Task: estimate the DFT (r2SCAN) result for ScPd8Sb2 (No. 71).
Answer: minimum palladium–antimony bond distance d_min 2.67 angstrom and minimum scandium–palladium bond distance d_min 2.73 angstrom

Q: What does DFT (r2SCAN) give for MgSnSe2 (No. 166)?
A: The non-SOC r2SCAN band gap is 0.60 eV.

Task: estimate the DFT (r2SCAN) result for HfZrCTe (P-6m2).
Answer: magnitude of the Zr quadrupole coupling constant 11.7 MHz, highest Zr NQR frequency 3.50 MHz, C-site Vzz 0.14 ×10²¹ V/m² and asymmetry parameter of the electric field gradient at C 0.00

Task: estimate the DFT (r2SCAN) result for SrAg3Ga3 (No. 166).
Answer: reflectance at 450 nm 67 %, reflectance at 550 nm 70 %, reflectance at 633 nm 70 % and reflectance at 650 nm 70 %

Q: What does r2SCAN+rVV10 give for Rb2Te (No. 194)?
A: The B/G is 2.02, the longitudinal sound velocity vL is 2.59 km s⁻¹, the transverse acoustic velocity is 1.41 km s⁻¹, the average elastic wave velocity vm is 1.58 km s⁻¹, the θD is 136 K and the lower limit of lattice thermal conductivity is 0.25 W/mK.

Task: estimate the DFT (r2SCAN) result for Bi3AuO7 (No. 20).
Answer: theoretical density 9.73 g cm⁻³

Q: What does DFT (r2SCAN) give for Ca2RhIr3P4 (P-4m2)?
A: The per-atom electron population of the occupied Rh(4d) states is 8.3, the normalized first moment of the occupied Rh 4d projected density of states about EF is -3.35 eV, the per-atom electron population of the occupied Ir(5d) states is 8.0, the normalized first moment of the occupied Ir 5d projected density of states about EF is -3.77 eV, the per-atom electron population of the occupied P(3p) states is 3.7 and the normalized first moment of the occupied P 3p projected density of states about EF is -5.11 eV.

Task: estimate the DFT (r2SCAN) result for La2MoO6 (No. 14).
Answer: electron effective mass m* 2.50 m₀

Q: What does DFT (r2SCAN) give for CuAgIn (No. 62)?
A: The Fermi-level density of states is 0.22 per eV per atom.

Task: estimate the DFT (r2SCAN) result for Ni2AuSn2Sb2 (No. 166).
Answer: per-atom electron population of the occupied Ni(3d) states 8.9, normalized first moment of the occupied Ni 3d projected density of states about EF -2.21 eV, per-atom electron population of the occupied Au(5d) states 9.6, normalized first moment of the occupied Au 5d projected density of states about EF -5.28 eV, per-atom electron population of the occupied Sn(5s) states 1.6 and normalized first moment of the occupied Sn 5s projected density of states about EF -7.31 eV

Q: What does DFT (r2SCAN) give for Zr3Zn5 (Amm2)?
A: The volume-normalised absorption cross-section of a small spherical particle in water over 400–700 nm is 14 μm²/μm³ and the volume-normalised absorption cross-section of a small spherical particle in water over 700–1350 nm is 4.3 μm²/μm³.

Q: What does DFT (r2SCAN) give for Ti6O2N (No. 58)?
A: The magnitude of the N quadrupole coupling constant is 0.162 MHz and the highest N NQR frequency is 0.157 MHz.

Q: What does DFT (r2SCAN) give for LaAgZn2 (Cmcm)?
A: The hyperbolic bandwidth is 0.00 eV and the average interband ε₂ between 800 and 2500 nm is 44.

Q: What does DFT (r2SCAN) give for CaPtZn (No. 63)?
A: The hyperbolic bandwidth is 0.00 eV and the average interband ε₂ between 800 and 2500 nm is 34.

Task: estimate the DFT (r2SCAN) result for LaPdZnGe2 (No. 119).
Answer: plasma frequency ωp 4.17 eV, rms electron group velocity at EF 7.35 ×10⁵ m/s, product of electrical resistivity ρ and carrier mean free path λ 21.3 ×10⁻¹⁶ Ω m², minimum unscreened plasma frequency 3.69 eV, largest principal value of ωp 4.38 eV and product of bulk resistivity and mean free path (ρ0λ) along the optimal axis 20.5 ×10⁻¹⁶ Ω m²

Q: What does DFT (r2SCAN) give for Ra2MgPoO6 (No. 225)?
A: The electron DOS mass mde is 0.25 m₀, the 300 K effective density of conduction-band states NC is 3.1e+18 cm^-3, the effective hole mass is 2.3 m₀, the hole density-of-states effective mass is 9.7 m₀, the effective density of states in the valence band at room temperature is 7.5e+20 cm^-3 and the valence-band separation Ev1 − Ev2 is 0.00 eV.